DFT results

The (100) surface of double perovskite ReCoSr₂O₆ (8.4 Å slab) was studied in PBE (remark: not the ground state), where its mean nearest-neighbor separation equals 1.984 Å, its film thickness t from the outermost nuclear positions equals 8.265 Å and its shortest interatomic distance d<sub>min</sub> equals 1.762 Å.

monoclinic In<sub>2</sub>Al<sub>2</sub>PAs<sub>3</sub> (010) (Cm) (8.2 Å thick layer) was studied in LDA, where its mean nearest-neighbor separation equals 2.431 Å, its film thickness t from the outermost nuclear positions equals 7.008 Å and its shortest interatomic distance d<sub>min</sub> equals 2.328 Å.

Within PBEsol, the (11-20) surface of AgInS2 (P3m1) (6.1 Å film) is found to have a mean nearest-neighbor separation of 2.425 Å, a film thickness t from the outermost nuclear positions of 4.811 Å and a shortest interatomic distance d<sub>min</sub> of 2.351 Å.

Within PBE, rhombohedral In<sub>2</sub>PAs (11-20) (R3m) (4.3 Å thick layer) is found to have a mean nearest-neighbor separation of 2.549 Å, a film thickness t from the outermost nuclear positions of 2.828 Å and a shortest interatomic distance d<sub>min</sub> of 2.514 Å.

Within LDA, SC16 gallium(III) arsenide (110) (9.7 Å thick layer) is found to have a mean nearest-neighbor separation of 2.419 Å, a film thickness t from the outermost nuclear positions of 9.707 Å and a shortest interatomic distance d<sub>min</sub> of 2.370 Å.

Within PBEsol, a (11-20) film of AlBN2 (about 7 Å thick (on the ordered crystal's own axes), with Sc for the outermost Al) is found to have a mean nearest-neighbor separation of 1.616 Å, an out-of-plane distance between the outermost atoms of 6.450 Å and a nearest-neighbour distance from a substitution site to the rest of the slab of 1.981 Å.

Within PBE, a (110) film of boron monophosphide (BP) (around 11 angstroms thick, outermost phosphorus swapped out for arsenic) is found to have a mean nearest-neighbor separation of 1.947 Å, an out-of-plane distance between the outermost atoms of 10.27 Å and a nearest-neighbour distance from a substitution site to the rest of the slab of 2.001 Å.

The (11-20) surface of AgBiAsI (R3m) (10.4 Å film) was studied in PBE (remark: doubtful: the cells may differ in a second way, such as a distortion that only some of them made, so their differences needn't come from the stated change), where its mean nearest-neighbor separation equals 2.722 Å, its film thickness t from the outermost nuclear positions equals 11.57 Å and its shortest interatomic distance d<sub>min</sub> equals 2.493 Å.

A (110) film of Ni-W compound NiW (around 9 angstroms thick, outermost tungsten swapped out for platinum) was studied in PBEsol, where its mean nearest-neighbor separation equals 2.547 Å, its out-of-plane distance between the outermost atoms equals 7.363 Å and its nearest-neighbour distance from a substitution site to the rest of the slab equals 2.589 Å.

A (010) slab of orthorhombic magnesium mercury zinc oxide (Mg<sub>2</sub>HgZnO<sub>4</sub>) (Amm2) (12.0 Å thick layer) was studied in r2SCAN, where its mean nearest-neighbor separation equals 1.967 Å, its film thickness t from the outermost nuclear positions equals 10.69 Å and its shortest interatomic distance d<sub>min</sub> equals 1.873 Å.

Within PBEsol, a (11-20) slab of hexagonal zirconium molybdenum nitride (ZrMoN<sub>2</sub>) (P-6m2) (8.8 Å thick layer) is found to have a mean nearest-neighbor separation of 2.107 Å, a film thickness t from the outermost nuclear positions of 7.580 Å and a shortest interatomic distance d<sub>min</sub> of 1.988 Å.

Within PBEsol, a (010) slab of orthorhombic tungsten iridium oxide (WIrO<sub>4</sub>) (Cmmm) (10.0 Å thick layer) is found to have a mean nearest-neighbor separation of 1.959 Å, a film thickness t from the outermost nuclear positions of 9.125 Å and a shortest interatomic distance d<sub>min</sub> of 1.918 Å.